At the PET-OMat-S (machine-learned potential) level, tetragonal ScHf4Zn5 (space group P4/mmm, #123) shows a minimum optical phonon frequency ω_min at the Γ point (imaginary modes negative) of 49.66 cm⁻¹.
At the HISS level, a (110)-oriented surface of tetragonal IrNi3 (space group P4/mmm, #123) (7.3 Å thick film) (remark: doubtful: the cells may be in different spin or electronic states, so their differences needn't come from the stated change) shows a density of states within about 0.2 eV of the Fermi energy of 0.194 states/eV per atom, a spin polarisation of the electronic states near the Fermi level of -6.00 % and a largest atomic spin magnetic moment of 1.196 Bohr magnetons.
According to r2SCAN meta-GGA, LiScRu2O6 (space group Pmc21) has a ΔEf of -1.96 eV atom⁻¹.
According to DFT (PBEsol), a (11-20)-oriented surface of hexagonal RaO (space group P63/mmc, #194) (11.6 Å thick film) has a specific surface energy of 0.48 J/m^2.
According to DFT (PBEsol), the (100) surface of Nb8Ir (space group I4/mmm) (19.4 Å film) has a density of states within about 0.2 eV of the Fermi energy of 0.931 states/eV per atom.
At the DFT (PBEsol) level, the (100) surface of CaCo2As2 (space group P4/nmm) (8.1 Å film) shows an average nearest-neighbor distance of 2.402 angstrom, a height difference between the highest and lowest nuclei in the film of 6.636 angstrom and a shortest interatomic distance d_min of 2.230 angstrom.
At the TASK level, the (100) surface of BeZn3Se4 (space group I-42m) (13.8 Å film) shows an E_vac − E_CBM of 4.22 eV.
According to PET-OMat-S (machine-learned potential), tetragonal Mn4RhCo3 (space group I4/mmm, #139) has a compression modulus of 192 GPa.